crystal  system  functional  remark  binding energy E_b of the cobalt 2p3/2 level with respect to the Fermi energy after calibration to one experimental line [eV]
bare Co(0001)  surface Co atom (bonded to 9 Co, and to O of the adsorbate; 0.1 Å above the adsorbate-free surface's top heavy atom; one of 6 alike) beside reacted O2 (split into 2 × O (on Co)), coverage 1.19 per nm²  r2SCAN ΔSCF on r2SCAN+rVV10 geometries  its calibration, in a metal, may not carry over; other products may be lower; about the mean of a spin-split line  778.45
pristine CoSi2(111) terminated by a complete Si–Co–Si triple layer  surface Co atom (bonded to 7 Si, and to Al of the adsorbate; 0.6 Å below the adsorbate-free surface's top heavy atom) beside intact adsorbed AlMe2(OiPr), areal coverage of 0.91 per square nanometer  r2SCAN ΔSCF on r2SCAN+rVV10 geometries  its lab check passed, but had no case like this; its calibration, in a metal, may not carry over; at best metastable, as a reacted form is lower  778.52